DFT results

Nb₄N₅ [I4/m, no. 87], +0.75% [100] uniaxial strain / MACE-MPA-0 (machine-learned potential) / total energy per atom referenced to zero strain: 0.487 meV/atom / uniaxial tensile stress (negative in compression): 1.858 GPa
rhombohedral perovskite GaLaO₃, -3% [0001] uniaxial strain, lateral dimensions fixed / DFT-PBEsol / total energy per atom referenced to zero strain: 11.35 meV/atom / uniaxial tensile stress (negative in compression): -10.27 GPa
ceria (CeO₂), (001) biaxial strain, ε = -2.4% / PET-OMat-S (machine-learned potential) / total energy per atom referenced to zero strain: 19.04 meV/atom / average in-plane normal stress (+ tensile, − compressive): -9.579 GPa
Al₂MgO₄ spinel [Fd-3m, no. 227], biaxially strained by -3% in the (110) plane, cell otherwise fixed / DFT (r2SCAN) / total energy per atom referenced to zero strain: 28.67 meV/atom / average in-plane normal stress (+ tensile, − compressive): -16.74 GPa
Pb₃SnSTeSe₂ [Pmm2, no. 25], -1% [100] uniaxial strain / DFT-PBEsol / total energy per atom referenced to zero strain: 0.509 meV/atom / uniaxial tensile stress (negative in compression): -0.556 GPa
NaLi3B2F10 [C2/m], +1% biaxial strain in the (001) plane / DFT (r2SCAN) / total energy per atom referenced to zero strain: 0.579 meV/atom / average in-plane normal stress (+ tensile, − compressive): 0.861 GPa
rhombohedral Sb₂Te₃ [R-3m, no. 166], +1.6% [1-100] uniaxial strain, lateral dimensions fixed / DFT (LDA) / total energy per atom referenced to zero strain: 2.085 meV/atom / uniaxial tensile stress (negative in compression): 1.303 GPa
BaMg2SeS2 [Immm], +3% uniaxial strain along [001], other dimensions held / DFT (LDA) / total energy per atom referenced to zero strain: 6.208 meV/atom / uniaxial tensile stress (negative in compression): 2.964 GPa